1. Ni substituting for Si at the (011) twin boundary in MnP-type NiSi, substituting for Si 0.9 Å from the boundary plane, one antisite atom per 0.66 nm²: DFT-r2SCAN (remark: not checked against measurements) E_seg relative to a substitutional site in bulk NiSi (negative if bound) 0.11 eV